DFT results

## α-cristobalite SiO2(101) with 4.9 single silanols per nm², band of the Si-O stretch of OH bonded to Si (mixed with the motion of the slab's own bonds; the higher in wavenumber of 2 such; 3 modes per cell) at the reacting site after the step O-MoCl4* + BEt3 → O-MoEtCl3* + BEt2Cl (earlier: MoCl5 binds at O-H and loses Cl as HCl), 1.6 nm² cell
rev-vdW-DF2 results
remark: not checked against measurements; the product may have lower forms
infrared intensity (per cell, field normal to the surface): 12 km/mol

## β-Si3N4(0001) with 6.0 NH2/nm² and 6.0 NH/nm², band of the rock of NH2 bonded to Si (the 2nd highest in wavenumber of 3 such; one mode per cell) at the reacting site before the step N-H* + N-Hf(NH2)3* → (N)2Hf(NH2)2* + NH3 (earlier: HfCl4 binds at N-H and loses Cl as HCl, then NH3 replaces the grafted group's Cl with NH2, releasing HCl (three times)), 1.5 nm² cell
PBEsol results
remark: not checked against measurements; rough, from few k-points
infrared intensity (per cell, summed over both in-plane directions): 27 km/mol

## Si(100)-(2×1) surface made up of H–Si–Si–OH dimers with all OH groups on one side of the row, band of the bend of SiH bonded to three Si (4 modes per cell) at the reacting site after the step O-H* + O-MoO2Cl* → (O)2MoO2* + HCl (earlier: MoO2Cl2 binds at O-H and loses Cl as HCl), 1.2 nm² cell
PBEsol results
remark: not checked against measurements; the product may have lower forms
infrared intensity (per cell, field normal to the surface): 0.6 km/mol

## InGaZnO4 (amorphous, surface OH: 6.9 nm⁻²), band of the Mo-Cl stretch of Cl bonded to Mo (mixed with the In-O stretch of OH bonded to Ga and In; one mode per cell) at the reacting site before the step O-H* + O-MoO2Cl* → (O)2MoO2* + HCl (earlier: MoO2Cl2 binds at O-H and loses Cl as HCl), 1.2 nm² cell
rev-vdW-DF2 results
remark: not checked against measurements; one small patch, and a learned potential made the glass; less sure, as it couples to atoms that were held
infrared intensity (per cell, field normal to the surface): 2.7 km/mol

## hydroxylated m-HfO2(-111) with 2.3 terminal and 2.3 bridging OH groups per nm², band of the bend of OH bonded to two Hf (the higher in wavenumber of 2 such; 2 modes per cell) at the reacting site before the step O-H* + SiH3(NSi2H6) → O-SiH3* + disilazane, 1.3 nm² cell
r2SCAN+rVV10 results
remark: not checked against measurements
infrared intensity (per cell, field normal to the surface): 2.0 km/mol

## hydroxylated alpha-Al2O3 (0001) carrying 15.3 × 10¹⁴ bridging OH/cm², band of the bend of OH bonded to two Al (the 3rd highest in wavenumber of 3 such; 4 modes per cell) at the reacting site after the step O-H* + O-MoF5* → (O)2MoF4* + HF (earlier: MoF6 binds at O-H and loses F as HF), 1.4 nm² cell
PBEsol results
remark: not checked against measurements; the product may have lower forms; rough, from few k-points
infrared intensity (per cell, summed over both in-plane directions): 860 km/mol

## bare ruthenium (0001) substrate, band of the bend of CH bonded to two C and Ru (mixed with the C-C stretch of CH bonded to two C and Ru; the 3rd highest in wavenumber of 7 such; one mode per cell) at the reacting site after the step C5H5* → C5H4* + H* (earlier: Cp is adsorbed alone), 1.0 nm² cell
rev-vdW-DF2 results
remark: not checked against measurements; the product may have lower forms
infrared intensity (per cell, field normal to the surface): 0.1 km/mol

## clean Si0.25Ge0.75(001)-2×1, band of the Si-C stretch of CH3 bonded to Si (mixed with the wag of SiH2 bonded to C and Si; one mode per cell) at the reacting site after the step SiH3CH3(g) → SiH2CH3* + H* (at the two atoms of one dimer (bare Si and bare Si)), 2.5 nm² cell
rev-vdW-DF2 results
remark: not checked against measurements; the product may have lower forms
infrared intensity (per cell, field normal to the surface): 12 km/mol